compound	symmetry	theory	density of states within about 0.4 eV of the Fermi energy [states/eV per atom]
CaCuO₂	#123	vdW-DF-C09	0.193